DFT results

Eu2TeF2 (space group I4/mmm) by DFT (r2SCAN) -> ΔE to next VB (same spin) 0.00 eV, magnitude of the VBM offset between spin channels 1.79 eV
Cu5MnF12 (space group C2/m, monoclinic) by r2SCAN+U -> energy above the hull (EAH) 13 meV/atom, mass per unit volume 4.78 g/cc
Y4Te2SeS4 (space group C2/m, monoclinic) by r2SCAN+rVV10 shifted to the HSE06 gap -> calculated onset–gap separation (E_onset − E_gap) 0.25 eV, direct absorption edge (α = 10 μm⁻¹) 3.08 eV, direct optical absorption coefficient α at λ = 589 nm 0.00 per μm, ideal solar cell efficiency η (thickness L = 0.5 μm, direct absorption) 12.1 %
Zr2Ni3IrSi4 (space group P-4m2, tetragonal) by DFT (r2SCAN) -> nearest-neighbour Ni–Si distance 2.20 angstrom, nearest-neighbour Ir–Si distance 2.35 angstrom, nearest-neighbour Zr–Si distance 2.94 angstrom